Calculated properties

SnGeSi₂O₈ (No. 10) / r²SCAN+rVV10 / mh* (harmonic average over directions): 1.319 m0